Simulation summary

Crystal & Space group & Case & Theory & Remark & Result \\
\hline
TiN(001)/monoclinic HfO$_2$(010)/TiN(001) capacitor with excess oxygen (3.7 atoms/nm²) & - & O atom (bonded to 1 Ti at 1.92 Å and 3 Hf at 2.19 to 2.43 Å; bonded to the added Ti; 4.2 Å into the monoclinic HfO2(010) from the electrode's outer plane) at Ti on Hf's site (3.2 Å into the monoclinic HfO2(010) from the electrode's outer plane) in a stack & r2SCAN ΔSCF & atoms' shifts narrowly missed their lab check; one small model of the interface; the shift's zero is unsure by a few tenths of an eV & O 1s binding energy minus its mean over atoms 3 to 5.5 Å from the metal in monoclinic HfO$_2$(010) without the defect 0.31 eV \\
Cl at the [1-100](11-22) STGB in hcp Ru (tilt axis [1-100], boundary plane (11-22)) & - & one solute atom per 0.95 nm² & RPBE & only its sign in r2SCAN was checked against measurements & free-surface minus interface segregation energy per solute atom (Rice-Wang, negative = embrittling), with the most stable site on either fracture surface -5.57 eV \\
EtOH adsorbed on amorphous SiO2 with 4.1 Si-CH3 per nm² & - & coverage 0.69 per nm², intact & CCSD(T)-corrected RPA+rSE//r2SCAN+rVV10 & not checked against measurements; one small patch, and a learned potential made the glass & E$_{ad}$ (negative values indicate attraction to the surface) -0.44 eV \\
C$_2$H$_5$* → CH$_3$* + CH$_2$* step on ruthenium/silicon-terminated CsCl-type RuSi(110) & - & - & r2SCAN+rVV10//rev-vdW-DF2 & not checked against measurements & reaction energy relative to isolated adsorbed species, without coadsorbate interactions 0.60 eV \\
Cl-covered Si$_{0.75}$Ge$_{0.25}$(001) 2×1 surface, epitaxially strained by −1.0% to match Si & - & reaction H2(g) + Cl* → H* + HCl(g) (exchange with a surface group; the two bonds swap partners) at a surface Si atom, 2.36 nm² cell & rev-vdW-DF2//r2SCAN+rVV10 & not checked against measurements; one random arrangement of the alloy & activation barrier from the adsorbed state 1.94 eV; E$_{TS}$ − E(separated reactants) 1.90 eV; reverse activation energy from the adsorbed products 1.32 eV \\
gaseous Ga(NEtMe)3 & - & name: tris(ethylmethylamido)gallium & ωB97M-V//ωB97X-D3(BJ) & - & weight of N-centered 2p orbitals in the vertical-ionization hole orbital 76 %; weight of H-centered 1s orbitals in the vertical-ionization hole orbital 14 %; weight of C-centered 2p orbitals in the vertical-ionization hole orbital 6 %; √⟨r²⟩ of the orbital emptied upon vertical ionization 2.1 angstrom \\
the reaction NiCl* + H* → Ni* + HCl* on Si-terminated NiSi2(111) & - & - & r2SCAN+rVV10//rev-vdW-DF2 & the same calculation in rev-vdW-DF2 missed its lab check; the path may rise further; only an estimate, as no saddle converged; the top lies below the separated reactants or products & activation barrier with respect to the separately adsorbed reactants 1.33 eV \\
amorphous InGaZnO4 (cooled at 270 K/ps) & - & In atom (with a share of the trapped electrons; neighbours O at 2.10, 2.24 and 2.25 Å; nearest metal Zn at 3.02 Å; 3.65 Å from the defect) at interstitial H (charge -1; as a hydroxyl; nearest metals Zn at 2.2 Å, Zn at 2.3 Å, In at 2.5 Å, In at 2.6 Å and In at 2.7 Å) & r2SCAN ΔSCF & not checked against measurements; a learned potential made the glass; metals trap two of the electrons, and in HSE06 such forms are almost never as stable as charge +1; includes a lasting rearrangement of the glass; without the cell's charged background, about 0.2 eV higher per unit of positive charge & ΔBE(In 3d) relative to the In mean in the defect-free film -0.34 eV \\
NiCl + Cl channel of gas-phase NiCl$_2$ dissociation & - & - & CCSD(T)//ωB97X-D3(BJ) & not checked against measurements & dissociation energy at 0 K 3.92 eV \\
electron-impact cracking of LaOF gas to LaF⁺ + O + 2e⁻ & - & - & CCSD(T)//ωB97X-D3(BJ) & not checked against measurements & thermodynamic threshold energy at 0 K 12.98 eV \\
elementary step CF$_3$* + * → CF$_2$* + F* on Mo(110) & - & - & harmonic transition-state theory on r2SCAN+rVV10//rev-vdW-DF2 & the same calculation in rev-vdW-DF2 missed its lab check on barriers; further bonds break past the saddle & log10 k$_f$(200 °C) in s⁻¹ 11.9; log10 k$_f$(300 °C) in s⁻¹ 12.1; log10 k$_f$(400 °C) in s⁻¹ 12.3; log₁₀(k_−1/s⁻¹), reverse step, per site with θ = 1 for each reacting adsorbate, T = 300 °C 1.5 \\
gas-phase ion-pair dissociation e⁻ + Te(CF$_3$)Cl → Te(CF$_3$)⁺ + Cl⁻ + e⁻ & - & - & CCSD(T)//ωB97X-D3(BJ) & not checked against measurements & thermodynamic threshold energy at 0 K 8.23 eV \\
gas-phase reaction TiCp2I2 → TiCp2I + I & - & - & a collision-limit estimate on PBE0-D3(BJ) & not checked against measurements & log10 k$_∞$ (s⁻¹), upper bound, 200 °C -1.3; log10 k$_∞$ (s⁻¹), upper bound, 300 °C 1.9; log10 k$_∞$ (s⁻¹), upper bound, 400 °C 4.2 \\
monoclinic HfO2 & P21/c & Ni on Hf's site, charge -2, spin 1, about C1 symmetry, nucleus: O with 2 Hf at 1.99 to 2.01 Å and 1 Ni at 2.05 Å, 2.05 Å from the atom with the most spin & DD-PBE0 on HSE06 geometries & - & ¹⁷O isotropic hyperfine coupling constant -19.9 MHz; b(¹⁷O) in A∥ = a + 2b -5.74 MHz; integrated spin magnetization in the atom's Voronoi volume 0.056 electrons \\
gaseous NbF5(C2H4)⁻ & - & doublet, anion of: (ethylene)pentafluoroniobium & ωB97X-D3(BJ) & - & largest F–Nb–F bond angle 172 ° \\
Na single atom + V_Se(top) + V_Se(bottom), same column, in free-standing 1H-WSe$_2$ monolayer & - & where it lands, in a periodic sheet of 79 atoms & HSE06+rVV10 on r2SCAN+rVV10 geometries & - & E$_{HOMO}$ − E$_{vac}$ (atom side) -4.47 eV; LUMO energy referenced to vacuum at the atom-bearing face -3.60 eV \\